DFT results

[PBEsol] Ca3PtO4 (I4/mmm): single-crystal elastic constant C33 = 170.7 GPa, single-crystal elastic constant C44 = 0.80 GPa, Poisson's ratio (Hill) = 0.362
[PBEsol] CaMgSb (I4/mmm): single-crystal elastic constant C33 = 98.00 GPa, single-crystal elastic constant C44 = 24.22 GPa, Poisson's ratio (Hill) = 0.228, polycrystalline longitudinal sound velocity = 4.686 km/s, isotropic aggregate VS = 2.781 km/s, Debye temperature ΘD from the average sound velocity = 309.2 K
[HSE06] Ta4Mo (R-3m): single-crystal elastic constant C33 = 354.4 GPa, single-crystal elastic constant C44 = 83.15 GPa, Poisson's ratio (Hill) = 0.339, polycrystalline longitudinal sound velocity = 4.536 km/s, isotropic aggregate VS = 2.240 km/s, Debye temperature ΘD from the average sound velocity = 288.4 K
[PBEsol] CaCuAl4Ge2 (R-3m): single-crystal elastic constant C33 = 118.6 GPa, single-crystal elastic constant C44 = 45.76 GPa, Poisson's ratio (Hill) = 0.231, polycrystalline longitudinal sound velocity = 5.896 km/s, isotropic aggregate VS = 3.486 km/s, Debye temperature ΘD from the average sound velocity = 430.8 K
[PBEsol] MoSi2C3 (I-4m2): single-crystal elastic constant C33 = 371.6 GPa, single-crystal elastic constant C44 = 85.47 GPa, ħω_p (directional average) = 3.626 eV, ħω_p,ab = 4.092 eV, unscreened plasma frequency along c = 2.438 eV, (ρλ)_avg over directions = 13.29 10⁻¹⁶ Ω m²
[rVV10] Sn3S5Te (P3m1): single-crystal elastic constant C33 = 33.32 GPa, single-crystal elastic constant C44 = 8.39 GPa, Poisson's ratio (Hill) = 0.303
[rVV10] ZrMo3S6Te2 (P3m1): single-crystal elastic constant C33 = 57.46 GPa, single-crystal elastic constant C44 = 9.14 GPa, maximum local spin moment = 0.047 μ_B, Poisson's ratio (Hill) = 0.291
[PBEsol] Ni5InTe (P4/mmm): single-crystal elastic constant C33 = 209.8 GPa, single-crystal elastic constant C44 = 66.53 GPa, Poisson's ratio (Hill) = 0.364, polycrystalline longitudinal sound velocity = 4.908 km/s, isotropic aggregate VS = 2.272 km/s, Debye temperature ΘD from the average sound velocity = 318.0 K
[PBEsol] Ag2GaBSe4 (I-4): single-crystal elastic constant C33 = 81.17 GPa, single-crystal elastic constant C44 = 11.67 GPa, Poisson's ratio (Hill) = 0.394, polycrystalline longitudinal sound velocity = 3.932 km/s, isotropic aggregate VS = 1.647 km/s, Debye temperature ΘD from the average sound velocity = 199.7 K
[HISS] CaTiPt2Ge (I-4m2): single-crystal elastic constant C33 = 196.2 GPa, single-crystal elastic constant C44 = 34.47 GPa, Poisson's ratio (Hill) = 0.417, polycrystalline longitudinal sound velocity = 4.050 km/s, isotropic aggregate VS = 1.531 km/s, Debye temperature ΘD from the average sound velocity = 194.6 K
[HSE06] LaHfAs (P4/nmm): single-crystal elastic constant C33 = 143.6 GPa, single-crystal elastic constant C44 = 36.07 GPa, Poisson's ratio (Hill) = 0.288, polycrystalline longitudinal sound velocity = 3.983 km/s, isotropic aggregate VS = 2.173 km/s, Debye temperature ΘD from the average sound velocity = 248.7 K
[HSE12s] SrZn2GaSi (I4mm): single-crystal elastic constant C33 = 136.0 GPa, single-crystal elastic constant C44 = 61.34 GPa, Poisson's ratio (Hill) = 0.167, polycrystalline longitudinal sound velocity = 4.994 km/s, isotropic aggregate VS = 3.158 km/s, Debye temperature ΘD from the average sound velocity = 380.8 K